Simulation summary

Task: estimate the HSE06 result for BaMgGe(110) in P213 (5.1 Å film).
Answer: nearest-neighbor distance averaged over all atoms 2.926 Å, separation of the film's two opposite outermost atomic planes 3.638 Å and separation of the closest pair of atoms 2.744 Å

Task: estimate the PBEsol result for Va_Fe[0] (site 4 of 4) in MnFe9Co2 in P4/mmm (24-atom cell, from the pure elements).
Answer: energy of formation 2.43 eV